First-principles data

crystal; space group; theory; result
orthorhombic Ni4InSb; Cmcm; r2SCAN meta-GGA; formation energy -0.14 eV/atom
tetragonal CuZn2AlS4; I-42m; an optimally tuned hybrid (PBE-based); "tuned share of exact exchange at short range 27.4 %; spread of the Wannier function that it's tuned on 0.67 Å²"